DFT results

At the PBEsol level, alpha-gallium nitride (under biaxial strain of +1% in the (10-10) plane) shows an energy relative to the unstrained structure of 2.708 meV per atom and an average in-plane stress (σxx + σyy)/2 (tensile > 0) of 3.757 GPa.
According to SevenNet-0 (machine-learned potential), MgO2 (Pa-3) (-3% biaxial strain in the (001) plane) has an energy relative to the unstrained structure of 11.86 meV per atom and an average in-plane stress (σxx + σyy)/2 (tensile > 0) of -6.780 GPa.
At the PET-MAD-S 1.6 (machine-learned potential) level, lithium peroxide (LiO) (P4₂/mnm) (under biaxial strain of -3% in the (001) plane) shows an energy relative to the unstrained structure of 3.156 meV per atom and an average in-plane stress (σxx + σyy)/2 (tensile > 0) of -1.706 GPa.
According to PBEsol, Ga₄BAs₅ (R3m) (+0.5% strain applied along the [11-20] axis) has an energy relative to the unstrained structure of 0.161 meV per atom and a uniaxial stress (+ tensile, − compressive) of 0.513 GPa.
At the r2SCAN level, ordered Zn₀.₇₅Cd₀.₂₅S₀.₂₅Se₀.₅Te₀.₂₅ (P1) (uniaxial ε_[001] = +1.6%, ε⊥ = 0) shows an energy relative to the unstrained structure of 1.907 meV per atom and a uniaxial stress (+ tensile, − compressive) of 1.528 GPa.
According to r2SCAN+D3(BJ)-ATM+SOC, ordered In₀.₅Ga₂.₅BSb₄ (R3m) (-3% strain applied along the [11-20] axis) has an energy relative to the unstrained structure of 6.972 meV per atom and a uniaxial stress (+ tensile, − compressive) of -2.842 GPa.
According to MACE-MPA-0+D3(BJ) (machine-learned potential), strontium hafnate (SrHfO₃) (Cmcm) (under biaxial strain of +1.5% in the (001) plane) has an energy relative to the unstrained structure of 5.319 meV per atom and an average in-plane stress (σxx + σyy)/2 (tensile > 0) of 4.128 GPa.
According to MACE-MPA-0 (machine-learned potential), Sr₃TiAl₂O₉ (P-3m1) (under biaxial strain of +0.5% in the (0001) plane) has an energy relative to the unstrained structure of 0.503 meV per atom and an average in-plane stress (σxx + σyy)/2 (tensile > 0) of 1.383 GPa.
At the PBEsol level, ordered In₀.₂₅Ga₀.₇₅P₀.₂₅Sb₀.₅As₀.₂₅ (Pmm2) (-1% strain applied along the [001] axis) shows an energy relative to the unstrained structure of 0.531 meV per atom and a uniaxial stress (+ tensile, − compressive) of -0.609 GPa.
According to MACE-MPA-0 (machine-learned potential), Ta₂GaC MAX phase (P6₃/mmc) (-1.2% strain applied along the [1-100] axis) has an energy relative to the unstrained structure of 1.738 meV per atom and a uniaxial stress (+ tensile, − compressive) of -3.210 GPa.
According to PBEsol, ScAlN2 (P3m1) (-0.8% biaxial strain in the (0001) plane) has an energy relative to the unstrained structure of 1.184 meV per atom and an average in-plane stress (σxx + σyy)/2 (tensile > 0) of -1.867 GPa.
At the r2SCAN level, ordered Sn₀.₁₂₅Si₀.₈₇₅ (P-4m2) (under biaxial strain of +2.4% in the (001) plane) shows an energy relative to the unstrained structure of 12.13 meV per atom and an average in-plane stress (σxx + σyy)/2 (tensile > 0) of 3.621 GPa.
According to HSE03, K3ZnF6 (P-1) (+1.5% biaxial strain in the (001) plane) has an energy relative to the unstrained structure of 1.061 meV per atom and an average in-plane stress (σxx + σyy)/2 (tensile > 0) of 0.636 GPa.
At the r2SCAN level, lonsdaleite germanium (+2.4% equibiaxial strain in (11-20), other strain components zero) shows an energy relative to the unstrained structure of 13.93 meV per atom and an average in-plane stress (σxx + σyy)/2 (tensile > 0) of 3.866 GPa.
According to PET-MAD-S 1.6 (machine-learned potential), MgGa₂SiN₄ (I-42m) (under biaxial strain of +3% in the (001) plane) has an energy relative to the unstrained structure of 13.49 meV per atom and an average in-plane stress (σxx + σyy)/2 (tensile > 0) of 6.350 GPa.
According to PBEsol, CsNa₂BiBr₆ (R3) (under biaxial strain of -1.2% in the (0001) plane) has an energy relative to the unstrained structure of 0.721 meV per atom and an average in-plane stress (σxx + σyy)/2 (tensile > 0) of -0.284 GPa.
At the PET-MAD-S 1.6 (machine-learned potential) level, ordered Sc₀.₇₅Al₀.₂₅N (C2/m) (under biaxial strain of +0.75% in the (001) plane) shows an energy relative to the unstrained structure of 1.710 meV per atom and an average in-plane stress (σxx + σyy)/2 (tensile > 0) of 3.397 GPa.
According to r2SCAN, tetragonal SiS2 (I-42d) (+1.5% uniaxial strain along [110]) has an energy relative to the unstrained structure of 0.410 meV per atom and a uniaxial stress (+ tensile, − compressive) of 0.448 GPa.
At the r2SCAN level, In3GaP2Sb2 (C2) (+1% biaxial strain in the (100) plane) shows an energy relative to the unstrained structure of 1.455 meV per atom and an average in-plane stress (σxx + σyy)/2 (tensile > 0) of 0.808 GPa.
According to PBEsol, ordered MgZn₀.₅Cd₀.₅PtO₄ (Imm2) (uniaxial ε_[010] = +1%, ε⊥ = 0) has an energy relative to the unstrained structure of 1.103 meV per atom and a uniaxial stress (+ tensile, − compressive) of 3.053 GPa.
According to r2SCAN, NaIrTe2 (P63/mmc) (+0.75% biaxial strain in the (0001) plane) has an energy relative to the unstrained structure of 1.234 meV per atom and an average in-plane stress (σxx + σyy)/2 (tensile > 0) of 1.005 GPa.
According to PBEsol, rock-salt calcium oxide (Fm-3m) (+1.6% strain applied along the [110] axis) has an energy relative to the unstrained structure of 1.904 meV per atom and a uniaxial stress (+ tensile, − compressive) of 2.980 GPa.
At the r2SCAN level, orthorhombic tin monosulfide (Pnma) (under biaxial strain of +3% in the (100) plane) shows an energy relative to the unstrained structure of 9.219 meV per atom and an average in-plane stress (σxx + σyy)/2 (tensile > 0) of 1.831 GPa.
At the PBEsol level, Ca₄AsSeSCl (I-4m2) (+1% strain applied along the [100] axis) shows an energy relative to the unstrained structure of 0.822 meV per atom and a uniaxial stress (+ tensile, − compressive) of 1.061 GPa.
According to LDA, Na2Li2SnO4 (C2/m) (-1.5% uniaxial strain along [100]) has an energy relative to the unstrained structure of 0.873 meV per atom and a uniaxial stress (+ tensile, − compressive) of -1.591 GPa.
At the PBEsol level, wurtzite cadmium sulfide (uniaxial ε_[1-100] = -2.25%, ε⊥ = 0) shows an energy relative to the unstrained structure of 3.808 meV per atom and a uniaxial stress (+ tensile, − compressive) of -1.981 GPa.
At the r2SCAN level, B1 potassium fluoride (under biaxial strain of -0.8% in the (111) plane) shows an energy relative to the unstrained structure of 0.599 meV per atom and an average in-plane stress (σxx + σyy)/2 (tensile > 0) of -0.415 GPa.
According to PET-OMat-S (machine-learned potential), Ta7Mo (Cmmm) (-1.6% biaxial strain in the (010) plane) has an energy relative to the unstrained structure of 5.673 meV per atom and an average in-plane stress (σxx + σyy)/2 (tensile > 0) of -3.256 GPa.
According to PET-OMat-S (machine-learned potential), zinc titanium nitride (ZnTiN₂) (I-42d) (under biaxial strain of +3% in the (001) plane) has an energy relative to the unstrained structure of 10.34 meV per atom and an average in-plane stress (σxx + σyy)/2 (tensile > 0) of 4.361 GPa.
At the MACE-MPA-0 (machine-learned potential) level, CdCo₂P₂ (I4/mmm) (under biaxial strain of +0.75% in the (100) plane) shows an energy relative to the unstrained structure of 0.826 meV per atom and an average in-plane stress (σxx + σyy)/2 (tensile > 0) of 1.307 GPa.
At the MACE-MPA-0 (machine-learned potential) level, ordered Cd₀.₇₅Zn₀.₂₅Se₀.₇₅Te₀.₂₅ (Cm) (-0.75% strain applied along the [100] axis) shows an energy relative to the unstrained structure of 0.233 meV per atom and a uniaxial stress (+ tensile, − compressive) of -0.330 GPa.
At the PET-MAD-S 1.6 (machine-learned potential) level, Co₂HfSi₂ (I4/mmm) (+3% equibiaxial strain in (100), other strain components zero) shows an energy relative to the unstrained structure of 28.87 meV per atom and an average in-plane stress (σxx + σyy)/2 (tensile > 0) of 11.04 GPa.